Simulation summary

- orthorhombic ScTi$_3$N$_4$ [Cmmm, #65]: r²SCAN root mean square Fermi velocity 5.93 10⁵ m/s, plasma frequency along the a axis 5.92 eV, intraband plasma frequency for b-axis polarisation 6.03 eV, plasma frequency for light polarized along c 5.95 eV
- Hf4Os5Al [P4/mmm]: r²SCAN root mean square Fermi velocity 8.19 10⁵ m/s, plasma frequency along the a axis 4.75 eV, intraband plasma frequency for b-axis polarisation 4.75 eV, plasma frequency for light polarized along c 3.19 eV
- ZrSi2-type TiGe$_2$: r²SCAN root mean square Fermi velocity 4.54 10⁵ m/s, plasma frequency along the a axis 3.37 eV, intraband plasma frequency for b-axis polarisation 1.92 eV, plasma frequency for light polarized along c 3.43 eV
- tetragonal VMo$_4$Si$_3$ [I4/mcm, #140]: r²SCAN root mean square Fermi velocity 3.01 10⁵ m/s, plasma frequency along the a axis 2.97 eV, intraband plasma frequency for b-axis polarisation 2.97 eV, plasma frequency for light polarized along c 3.14 eV
- rhombohedral Lu$_2$AsTe [R$\bar{3}$m, #166]: r²SCAN root mean square Fermi velocity 6.77 10⁵ m/s, plasma frequency along the a axis 4.59 eV, intraband plasma frequency for b-axis polarisation 4.59 eV, plasma frequency for light polarized along c 3.12 eV
- Ti2Si [I4/mcm]: r²SCAN root mean square Fermi velocity 3.63 10⁵ m/s, plasma frequency along the a axis 2.58 eV, intraband plasma frequency for b-axis polarisation 2.58 eV, plasma frequency for light polarized along c 3.90 eV
- Mo3B [Cmcm]: r²SCAN root mean square Fermi velocity 3.89 10⁵ m/s, plasma frequency along the a axis 3.85 eV, intraband plasma frequency for b-axis polarisation 4.20 eV, plasma frequency for light polarized along c 4.87 eV
- trigonal LiNb$_2$Ru$_3$ [P$\bar{3}$m1, #164]: r²SCAN root mean square Fermi velocity 7.24 10⁵ m/s, plasma frequency along the a axis 4.12 eV, intraband plasma frequency for b-axis polarisation 4.12 eV, plasma frequency for light polarized along c 5.66 eV
- cubic ZrN: r²SCAN root mean square Fermi velocity 10.59 10⁵ m/s, plasma frequency along the a axis 8.93 eV, intraband plasma frequency for b-axis polarisation 8.93 eV, plasma frequency for light polarized along c 8.93 eV
- L10 MnRh [P4/mmm]: r²SCAN root mean square Fermi velocity 3.72 10⁵ m/s, plasma frequency along the a axis 4.73 eV, intraband plasma frequency for b-axis polarisation 3.08 eV, plasma frequency for light polarized along c 4.65 eV
- monoclinic MoAl$_4$ [Cm, #8]: r²SCAN root mean square Fermi velocity 2.56 10⁵ m/s, plasma frequency along the a axis 2.40 eV, intraband plasma frequency for b-axis polarisation 1.17 eV, plasma frequency for light polarized along c 2.46 eV
- orthorhombic ScHf$_2$Sn [Cmcm, #63]: r²SCAN root mean square Fermi velocity 3.28 10⁵ m/s